formula & system & theory & remark & ΔH_298 with respect to the isolated reactants [kJ mol⁻¹] \\
\hline
product complex of the gas-phase reaction Hf(MeCp)2(CH3)2 + Si(OH)2(OSiH3)2 → Hf(OSi(OH)(OSiH3)2)(MeCp)(CH3)2 + MeCpH & singlet; second reactant: a molecular model of a geminal silanol; surface modeled: silica; MeCpH: 1-methylcyclopentadiene & ωB97M-V//ωB97X-D3(BJ) & not checked against measurements & -52.2 \\
product-side complex on the gas-phase abstraction pathway from TiCl3 + H to TiCl2 + HCl & 2S+1 = 3 & r2SCAN-D4//ωB97X-D3(BJ) & not checked against measurements & -22.0 \\
post-reactive complex for SnCl2 + Si2H6 → Sn(SiH3)Cl + SiH3Cl (silylation, gas phase) & S = 0 & ωB97M-V//ωB97X-D3(BJ) & not checked against measurements & 7.2 \\
reactant complex of the gas-phase reaction Ru(tmm)(CO)2 + C6H5OH → RuH(OC6H5)(tmm)(CO)2 & singlet; second reactant: a molecular model of a phenolic hydroxyl; surface modeled: an oxidised carbon mask, or a resist; tmm: trimethylenemethane & r2SCAN-D4//ωB97X-D3(BJ) & not checked against measurements & -82.4 \\
reactant complex of the gas-phase reaction MoO2Br2 + B(OH)(OSiH3)2 → MoO2(OB(OSiH3)2)Br + HBr & singlet; second reactant: a molecular model of boron's hydroxyl; surface modeled: silica & ωB97M-V//ωB97X-D3(BJ) & not checked against measurements & -30.9 \\
product complex for MoOF4 + HOSiH2OSiH2OH → MoO(OSiH2OSiH2OH)F3 + HF in the gas phase & singlet; second reactant: a molecular model of a pair of neighbouring silanols; surface modeled: silica & r2SCAN-D4//ωB97X-D3(BJ) & not checked against measurements & -83.5 \\
post-reactive complex for MoBr4 + Si2H6 → Mo(SiH3)Br3 + SiH3Br (silylation, gas phase) & 2S+1 = 3 & r2SCAN-D4//ωB97X-D3(BJ) & not checked against measurements & 3.6 \\
the reactant complex of the gas-phase oxidative addition RhCl(PF3) + NH3 → RhH(NH2)Cl(PF3) & triplet & ωB97M-V//ωB97X-D3(BJ) & not checked against measurements & -91.5 \\
reactant complex of the gas-phase abstraction Ta((CH3)3CN)(N(CH3)2)3 + H → Ta(CH3C(CH2)(CH3)N)(N(CH3)2)3 + H2 & multiplicity = 2 & r2SCAN-D4//ωB97X-D3(BJ) & not checked against measurements & -49.4 \\
reactant complex of the gas-phase reaction Al(CH3CH(CH3)O)(CH3)2 + Si(OH)2(OSiH3)2 → Al(OSi(OH)(OSiH3)2)(CH3)2 + CH3CH(CH3)OH & singlet; second reactant: a molecular model of a geminal silanol; surface modeled: silica & PBE0-D3(BJ)//ωB97X-D3(BJ) & not checked against measurements & -108.6 \\
gas-phase adduct of InCl3 with SiHCl3 preceding the silylation step that forms In(SiCl3)Cl2 and HCl & S = 0 & PBE0-D3(BJ)//ωB97X-D3(BJ) & not checked against measurements & -30.3 \\
the reactant complex of the gas-phase insertion GeH4 + SiH2 → GeH3SiH3 & singlet & ωB97M-V//ωB97X-D3(BJ) & not checked against measurements & -35.9 \\